First-principles data

r2SCAN+rVV10 gives the reaction SiHCl3(g) + H* → SiHCl2* + HCl(g) (exchange with a surface group; the two bonds swap partners) at a surface Si atom on hydrogen-terminated Si(001)-2×1 surface (in-plane supercell area 2.36 nm²) a ZPE contribution to the surface reaction barrier E<sub>a</sub>, referenced to the adsorbed reactant of -0.08 eV, a zero-point correction to E<sub>TS</sub>, with the separated reactants as the zero of energy of -0.06 eV, a ΔZPE_ads before reaction of 0.01 eV and a zero-point energy correction to the reaction energy from the separated reactants to the separated products of -0.05 eV.
ωB97M-V/SMD//B3LYP-D4 gives F⁻-induced Si–N scission of Si(OSiH<sub>3</sub>)<sub>3</sub>-NHSiH<sub>3</sub> (SiON cluster model) in water (3 extra explicit H2O, [etchant] = 1 M, associative pathway) (remark: this method missed its lab check) a third-intermediate (adduct) electronic energy relative to the reactants at infinite separation of -74.5 kJ mol⁻¹, a relative electronic energy of TS4 (Si–N bond breaking, separated reactants set to zero) of -56.1 kJ mol⁻¹ and a ΔE<sub>elec</sub> of the product complex vs. separated reactants of -88.8 kJ mol⁻¹.
PBEsol on HSE06 geometries gives a Si dangling bond (backed by three Si, a centre of the Pb family) (charge +1; 1.3 Å into the Si from the interface; nearest its centre are Si at 0.0 Å, Si at 2.3 Å and Si at 2.3 Å) in a stack of nitrided SiO2 on Si(110) (remark: atoms' shifts narrowly missed their lab check; one small model of the interface) an initial-state contribution to the defect-induced Si 2p binding-energy shift of an atom 0.0 Å from the defect's center of 1.11 eV, an average initial-state Si 2p BE shift due to the defect for the 2 atoms in the lower-valued of 2 groups 2.3 Å from its center of 0.48 eV, a defect-induced Si 2p core-level binding energy shift (initial-state approximation, single atom at 2.3 Å from the defect centre, higher-valued of 2 groups there) of 0.62 eV, an initial-state contribution to the defect-induced O 1s binding-energy shift of an atom 3.2 Å from the defect's center of 0.39 eV, an initial-state contribution to the defect-induced Si 2p binding-energy shift of an atom 3.3 Å from the defect's center of 0.54 eV and an initial-state contribution to the defect-induced O 1s binding-energy shift of an atom 3.4 Å from the defect's center of 0.46 eV.
PBE0-D3(BJ) gives gaseous [Hf(SMe)4]2 a molecular dipole of 2.01 D, a HOMO energy level of -6.63 eV, a calculated HOMO-LUMO energy gap of 4.55 eV, a zero-point vibrational energy (ZPVE) of 824.3 kJ mol⁻¹, a standard molar entropy at 298 K of 901 J/(mol K) and a calculated harmonic wavenumber of the strongest IR absorption band of 344 cm⁻¹.
transition-state theory on r2SCAN+rVV10 gives RuO4 adsorbed on a full inhibitor layer of trichloro(propyl)silane (bound by Si(nPr)Cl3 → SiC3H7Cl2* + Cl*; 2.0 per nm²), less one molecule per cell, on clean (111) surface of copper (in-plane cell area 1.48 nm²) (remark: not checked against measurements; with estimated vibrations) an Arrhenius desorption activation energy of the intact molecule at 250 °C of 3.62 eV, a log10 of the pre-exponential factor for molecular desorption in s⁻¹ at 250 °C of 17.0, a decadic logarithm of the molecular desorption rate constant in s⁻¹ at 150 °C of -26.1, a decadic logarithm of the molecular desorption rate constant in s⁻¹ at 250 °C of -17.8 and a decadic logarithm of the molecular desorption rate constant in s⁻¹ at 350 °C of -12.2.
B2GP-PLYP-D3(BJ)//ωB97X-D3(BJ) gives the gas-phase ion-pair formation e⁻ + SnMe3(CH2SiMe3) → SnMe3⁻ + CH2SiMe3⁺ (rearranged) + e⁻ (remark: not checked against measurements) a thermochemical threshold at 0 K of 7.93 eV.
TASK gives an N vacancy near the interface of pseudomorphic Al<sub>0.25</sub>Ga<sub>0.75</sub>N on GaN(0001) (GaN (0001) Ga-face against Al<sub>0.25</sub>Ga<sub>0.75</sub>N, interface 1, 4.2 Å into GaN, site bonded to 4 Ga) (remark: one site in one model; shallow levels aren't counted) a stable charge state at the VBM of GaN of 1 e and a q (E<sub>F</sub> at GaN CBM) of -1 e.
HSE06 gives amorphous indium gallium oxide (In:Ga = 2:1 in atomic ratio) with interstitial oxygen (site whose q = 0 relaxed structure is a peroxide, In–O distances 2.14 and 2.15 Å to one O and 2.27, 2.28 and 2.63 Å to its partner) (remark: a learned potential made the glass; not checked against measurements, and a related check on crystals missed; one site in one model; includes a lasting rearrangement of the glass) a transition level ε(-2/0) measured from the VBM of 1.75 eV.
r2SCAN predicts that interstitial ruthenium diffusion in hexagonal titanium aluminum carbide Ti<sub>2</sub>AlC (P6<sub>3</sub>/mmc, hexagonal) (remark: not checked against measurements) has a barrier to migration parallel to the (001) plane of 0.59 eV, an upper bound on the 3D migration barrier of 7.56 eV and a solution energy at the highest saddle point, relative to bulk Ru of 1.10 eV.
PBEsol gives Ni<sub>2</sub>Si in amorphous form (rapidly cooled from the liquid state) (remark: a learned potential made the glass) a mass density (ρ<sub>m</sub>) of 7.35 g/cc and a volume change from the Pnma crystal with as many atoms (uncertain by 0.5 points or more) of 3.5 %.
RPBE//rev-vdW-DF2 predicts that the reaction Al(CH3)2* + IrF6* → Al(CH3)2F* + IrF5* on Al/Ir-terminated IrAl(110) (remark: this method puts whole depositions too far uphill; the surface itself rearranges) has a reaction energy relative to isolated adsorbed species, without coadsorbate interactions of -3.20 eV.
r2SCAN + 3- and 4-phonon and isotope scattering predicts that α-Ga2O3 (R-3c) (remark: not checked against measurements) has an average phonon scattering rate at 1.5 THz and 300 K of 38 ns⁻¹, an average phonon scattering rate at 2 THz and 300 K of 71 ns⁻¹, an average phonon scattering rate at 3 THz and 300 K of 180 ns⁻¹, an average phonon scattering rate at 4 THz and 300 K of 370 ns⁻¹, an average phonon scattering rate at 6 THz and 300 K of 420 ns⁻¹ and an average phonon scattering rate at 8 THz and 300 K of 850 ns⁻¹.
ωB97M-V//ωB97X-D3(BJ) predicts that the gas-phase dissociative electron attachment e⁻ + AlH2(NEtMe2) → AlH(NEtMe2)⁻ (as loosely held pieces) + H (remark: not checked against measurements) has a thermochemical threshold at 0 K of 2.80 eV.
scalar-relativistic CCSD(T) predicts that an isolated pair of neutral He and Mn atoms (lowest electronic state found, head-on collision, by centre-of-mass energy) (remark: not checked against measurements) has an internuclear separation at closest approach for E = 1 eV of 1.874 Å, an internuclear separation at closest approach for E = 3 eV of 1.416 Å, an internuclear separation at closest approach for E = 10 eV of 1.071 Å, an internuclear separation at closest approach for E = 30 eV of 0.800 Å, an internuclear separation at closest approach for E = 100 eV of 0.541 Å and an internuclear separation at closest approach for E = 300 eV of 0.3656 Å.
r2SCAN+rVV10//rev-vdW-DF2 gives the CH<sub>2</sub>NH<sub>2</sub>* fragmentation step giving CH<sub>2</sub>* + NH<sub>2</sub>* on a RhAl(110) slab with an Al/Rh mixed termination (remark: the same calculation in rev-vdW-DF2 missed its lab check) a forward activation barrier from the adsorbed reactant of 1.20 eV.
r2SCAN+rVV10 predicts that single K atom on defective monolayer h-BN (divacancy, free-standing) (remark: this method missed its lab check) has a depth of the deepest binding site below the free-atom energy (positive if bound) of 3.82 eV, a transition-state energy for penetration relative to the free atom of 1.03 eV, a most favorable site energy measured from bulk potassium of -2.90 eV, an energy change on moving one K atom from the bulk to the transition state for crossing the sheet of 1.95 eV, an energy of the lowest-energy site referenced to the adatom on the pristine sheet of -3.62 eV and a transition-state energy for passing through the sheet, relative to an adatom on the pristine sheet of 1.22 eV.